## gas-phase ligand exchange Ir(EtCp)(CO)2 + AlH3 → IrH(CO)2 + AlH2(EtCp)
ωB97X-D3(BJ) results
entropy of the singlet transition state for step 1 of 2 relative to the separated reactants at 298 K and 1 bar: -164.5 J/(mol K)
zero-point correction to the barrier measured from the separated reactants for step 1 of 2 on the singlet pathway: 5.0 kJ/mol